First-principles data

We ran r²SCAN on the (110) surface of MgSi16O32 (P2/m) (ending in Si (out of Si2O3) over SiO3 (out of Si2O3) and O) and found that its surface relaxation Δz of the outer Si atoms (relative to the slab center, outward positive) is 0.17 Å.

When PaOSeCl (R3m) is calculated with HSE, the calculated single-layer band gap is 2.18 eV.

We ran r²SCAN on a dilute Sr solute on Mn's site in MnB (Cmcm) (remark: with a chemical potential of -0.82 eV for the replaced atom) and found that its solution enthalpy referenced to the pure solute element is 7.42 eV.

When BeGeN2(110) (I-42d) (terminated by BeGeN2 over BeGeN2, from the bulk band edges) is calculated with r²SCAN, the ionization potential (IP) is 6.6 eV.

We ran r²SCAN with HSE06 band edges on N on O's site in Pb3ZrTi2O9 (Pmm2) (site 1c at 0.5 0 0.65, in the growth that favours it most) and found that its defect formation energy E^f for a mid-gap Fermi level is 2.54 eV.

We ran r²SCAN on a sulfur-on-oxygen substitution next to a lithium-on-zinc substitution in wurtzite ZnO (remark: Li_Zn–S_O(+3) has rearranged away from the named sites; Li_Zn–S_O(+3) may not be converged) and found that its metastable transition level (4+/3+) above Ev is -0.66 eV.

When a sulfur-on-nitrogen substitution in strontium beryllium nitride SrBe2N2 (I4/mcm) is calculated with r²SCAN with HSE06 band edges, the donor level (+/0) above Ev is 3.02 eV and the donor level (+/0) below Ec is 0.04 eV.

When a titanium-on-hafnium substitution next to a calcium-on-hafnium substitution in monoclinic HfO2 is calculated with HSE (remark: the host may rearrange around Ca_Hf–Ti_Hf(+1)), the magnetic moment (q = +1) is 1 μ_B.

When a neutral calcium-site vacancy in calcium gallium nitride Ca3Ga2N4 (C2/c) (4e site (0, 0.1, 0.25), under Ca-rich conditions) is calculated with r²SCAN, the defect formation enthalpy ΔHf is 4.5 eV.

We ran r²SCAN+rVV10 with HSE06 band edges on a selenium-site vacancy in TlRe3Se4Cl2 (P-1) (Wyckoff site 2i, x = 0.46, y = 0.86, z = 0.9) and found that its full width at half maximum of the emission band at 300 K for electron capture at charge +1 is 0.24 eV.

When a native oxygen interstitial next to a hafnium-on-lanthanum substitution in hexagonal La2O3 (P-3m1) is calculated with HSE, the metastable donor level (+/0) above Ev is 2.42 eV, the metastable donor level (+/0) below Ec is 2.89 eV, the metastable acceptor level (0/-) above Ev is 1.40 eV, the metastable acceptor level (0/-) below Ec is 3.90 eV, the metastable double acceptor level (-/2-) above Ev is 5.18 eV and the metastable double acceptor level (-/2-) below Ec is 0.13 eV.

We ran r²SCAN on the (001) surface of Y2Mo3Si4 (P21/c) (ending in Y over 2 Si) and found that its WF is 3.4 eV.

When As_i diffusion in bulk 2H-MoS2 (P63/mmc) (q=+1, unpaired electrons: 2) is calculated with HSE (remark: r2SCAN's barrier changed by -0.21 eV from the smaller supercell to the larger, so it may not be converged in the cell's size; If the spin changes on the way, to 0 unpaired electrons, the barrier in r2SCAN could be as low as 0.26 eV; If the spin changes on the way, to 0 unpaired electrons, the barrier in HSE06 could be as low as 0.18 eV), the energy barrier for migration within the (0 0 1) plane is 0.29 eV.

When a self-localized hole in YOF (Pnma) is calculated with r²SCAN, the polaron binding energy is 0.75 eV, the Et − Ev is 2.24 eV, the energy cost of the lattice distortion is 1.49 eV and the activation energy for hopping is 0.14 eV.

We ran HSE on CsCoCl3·2H2O(100) (Pcca) (terminated by H over Cl, from the bulk band edges) and found that its ionization potential (IP) is 7.4 eV.

We ran DD-RSH-CAM on a lithium-on-beryllium substitution in BeAl2SiN4 (I-42m) (remark: further charges may be stable) and found that its acceptor level (0/-) above Ev is 1.62 eV and its acceptor level (0/-) below Ec is 4.04 eV.

When CuAl2-type FeGe2(101) (terminated by Ge over Fe) is calculated with r²SCAN, the sphere-integrated magnetic moment of the topmost iron atoms is 2.31 μ_B.

When the (100) surface of AgAuF4 (I4/mcm) (ending in 2 F over AgAu) is calculated with r²SCAN, the γ_surf is 0.2 J m⁻².

When a neutral Mg vacancy in Mg2Pt5Ga (Pbam) (Mg-rich) is calculated with r²SCAN, the defect formation energy (no ionic relaxation) is 3.36 eV and the variation of the total magnetic moment is 0.0 μ_B.

When an aluminum interstitial in monoclinic Ga2O3 (in the growth limit that most favours this defect) is calculated with r²SCAN with HSE06 band edges (remark: further charges may be stable), the formation energy in the +3 charge state with the Fermi level at the valence band maximum is -6.06 eV.

When Mg and Y on each other's sites in C14 YMg2 (P63/mmc) (charge: 0) is calculated with r²SCAN, the total energy change on exchanging the positions of two nearby atoms is 0.82 eV.

When a nitrogen-on-selenium substitution in Ga2SiSe (I-42d) is calculated with r²SCAN with HSE06 band edges, the acceptor level (0/-) above Ev is 0.03 eV and the acceptor level (0/-) below Ec is 1.72 eV.

When a sodium-on-gallium substitution in wurtzite GaN (P63mc) is calculated with r²SCAN with HSE06 band edges (remark: further charges may be stable), the double acceptor level (-/2-) above Ev is 1.48 eV and the double acceptor level (-/2-) below Ec is 1.71 eV.

When a promethium-on-barium substitution in Ba2WO3F4 (Cc) (4a site at (0, 0.12, 0)) is calculated with r²SCAN with HSE06 band edges (remark: further charges may be stable), the ZPL (h⁺ capture at q = 0) is 4.27 eV, the relaxation energy E_rel (hole capture, initial charge 0) is 1.05 eV, the average phonon energy for hole capture in charge state 0 is 80 meV, the S (Huang–Rhys, lower bound) for h⁺ capture at q = 0 is 13.1, the classical barrier ΔEb for non-radiative hole capture in the 0 charge state is 2.45 eV and the free-to-bound emission peak (radiative hole capture, initial q = 0) is 3.21 eV.